First-principles data

formula & symmetry & functional & result \\
\hline
CrIr2Ag & P4/mmm & r2SCAN & energy above competing phases 44 meV/atom; cohesive energy 5.29 eV/atom; states at Fermi level 0.64 per eV per atom \\
La3Au5Si2 & P-6m2 & r2SCAN & energy above competing phases 44 meV/atom; cohesive energy 4.65 eV/atom; states at Fermi level 0.38 per eV per atom \\
NiV2O5 & P-1 & r2SCAN+U & energy above competing phases 20 meV/atom \\
Co2Sc2Se5 & Cm & r2SCAN+rVV10 & energy above competing phases 31 meV/atom \\